[PET-OMAD-S (machine-learned potential)] Ca2ScWS3O3 [P1] (remark: without LO-TO splitting): highest optical phonon frequency at Γ = 742 cm⁻¹
[r2SCAN] tetragonal ordered Sr₂Zn₀.₅Mg₀.₅ [P4/mmm, No. 123] (remark: without LO-TO splitting): highest optical phonon frequency at Γ = 170 cm⁻¹
[rSCAN] Li2PbGeSe3S [Cm] (remark: doubtful: it includes the strain energy of another functional's geometry): ΔE_mix vs. I4̄2m Li₂PbGeSe₄ and I4̄2m Li₂PbGeS₄ = -0.642 meV per atom
[r2SCAN] monoclinic Ti₂Ni₃ [C2/m, No. 12] (remark: without LO-TO splitting): highest optical phonon frequency at Γ = 305 cm⁻¹
[HSE06] Ba3Lu2S6 [I4/mmm] (remark: doubtful: it includes the strain energy of another functional's geometry): E_f = -2.26 eV per atom
[r2SCAN] VFe3Se4 [P-43m] (remark: doubtful): E_f = -0.50 eV per atom
[MS-B86bl] monoclinic Co₂AgAl₂ [Cm, No. 8]: DOS within ~0.4 eV of EF = 0.571 states/eV per atom, DOS spin polarization near EF = -32.62 %, maximum local spin moment = 1.441 Bohr magnetons
[HSE06] rhombohedral LaAgSeTe [R3̄m, No. 166]: CBM effective mass = 0.59 m_e
[PBEsol] orthorhombic Sr₂CdSe₃ [Immm, No. 71]: incompressibility = 50 GPa
[PET-MAD-S 1.6 (machine-learned potential)] cubic Ir₇Zn [Fm3̄m, No. 225]: cell volume per atom = 14.1 Å³/atom
[r2SCAN] rhombohedral YSc₂In₂N₅ [R3̄m, No. 166], -1.5% biaxial strain in the (0001) plane: cell volume per atom = 12.3 Å³/atom
[BEEF-vdW] L12 ZrPt₃: DOS within ~0.2 eV of EF = 0.212 states/eV per atom, average Fermi velocity = 3.332 10⁵ m/s
[HSE06] AgInSiS4 [I-4]: theoretical minimum direct band gap = 3.125 eV
[HISS] rhombohedral Cd₃Hg₂Se₂Te₃ [R3m, No. 160]: cell volume per atom = 32.1 Å³/atom
[PET-OMAD-S (machine-learned potential)] tetragonal CdSnBi₂ [I4̄2d, No. 122]: incompressibility = 36 GPa
[r2SCANh] rock salt sodium bromide, +3.38% shear strain between [110] and [001]: theoretical bandgap energy = 5.61 eV; vs measured: unstrained NaBr (Fm-3m): band gap = 7.4 eV
[PET-OMat-S (machine-learned potential)] hexagonal TaS (tantalum monosulfide) [P6₃/mmc, No. 194]: cell volume per atom = 15.4 Å³/atom
[r2SCAN] rhombohedral RbK₂Cu₃AsP [R3m, No. 160] (remark: doubtful): CBM effective mass = 0.41 m_e
[r2SCAN+SOC] AgGaSTe [I212121] (remark: doubtful): directionally averaged hole effective mass (harmonic mean) = 0.251 m_e
[BLYP] BeZn3Te3S [Cm] (remark: doubtful: it includes the strain energy of another functional's geometry): ΔE_mix vs. I4̄2m BeZn₃Te₄ and I4̄2m BeZn₃S₄ = 35.59 meV per atom
[PET-OMat-S (machine-learned potential)] rhombohedral Al₆BP₇ [R3m, No. 160]: lowest zone-centre optic mode frequency (negative when imaginary) = 57.13 cm⁻¹, orientation-averaged phonon thermal conductivity at room temperature = 14.41 W/(m·K), lattice thermal conductivity perpendicular to the c axis at room temperature = 13.58 W/(m·K), c-axis κ_lat at room temperature = 16.07 W/(m·K), direction-averaged lattice contribution to the thermal conductivity at room temperature with every element isotopically pure = 14.42 W/(m·K)
[MACE-MPA-0+D3(BJ) (machine-learned potential)] Ba2ZnSeO6 [Fm-3m]: incompressibility = 120 GPa
[evGW0@r2SCAN] orthorhombic Cs₂AuAs [Cmcm, No. 63]: theoretical minimum direct band gap = 1.869 eV
[PET-OMat-S (machine-learned potential)] trigonal Pb₃GeSn₂ [P3m1, No. 156]: cell volume per atom = 37.9 Å³/atom